{"formula": "interstitial C near the interface of nitrided SiO2 on the polar faces of 4H-SiC", "case": "1.8 Å into the amorphous SiO2 from interface 1, the Si face, (0001), of 4H-SiC against nitrided SiO2, bonded to 1 C + 1 H at charge +2, bonded to 1 C + 2 Si at charge -2", "xc": "HSE", "remark": "one site in one model", "net spin magnetic moment in charge state -2 [Bohr magnetons]": 0.00, "distance from the C atom to its nearest bonded neighbour, C, charge state -2 [angstrom]": 1.349, "partial charge of the carbon atom from intrinsic atomic orbitals, charge state -2 [e]": -0.56}
{"formula": "an O vacancy with added H near the interface of SiO2 on Si(001)", "case": "1.1 Å into the amorphous SiO2 from interface 1", "xc": "HSE", "remark": "one site in one model", "net spin magnetic moment in charge state +1 [Bohr magnetons]": 0.00, "nearest-neighbor distance of the H atom, to Si, charge state +1 [angstrom]": 1.465, "partial charge of the hydrogen atom from intrinsic atomic orbitals, charge state +1 [e]": -0.19}